HSE06 hybrid DFT gives the Li–vacancy complex (Li_Ga–V_O) in β-gallium sesquioxide (C2/m, No. 12) (Ga site: 6-fold O coordination, mean distance 2.00 Å, O site: 3-fold Ga coordination, mean distance 1.87 Å, net moment 1 μB (q = -1) and 0 μB (q = -2), metastable geometry for q = -1) (remark: one charge is never the lowest (negative U); the host also self-traps holes; from an extrapolated curve; such barriers missed their lab check, and real ones can be far lower) a classical hole capture barrier at charge -2 from the configuration coordinate diagram of 0.54 eV. r2SCAN meta-GGA gives Hf-site Sc in ferroelectric orthorhombic hafnium(IV) oxide (N↑ − N↓ equivalent to 2 μB at q = +1 and 1 μB at q = 0) (remark: the same atoms are lower as another defect; one charge would lose its carrier to a band; from an extrapolated curve; such barriers missed their lab check, and real ones can be far lower) a classical hole capture barrier at charge 0 from the configuration coordinate diagram of 0.22 eV and a ΔEb for h⁺ capture (Marcus), initial charge state 0 of 0.23 eV.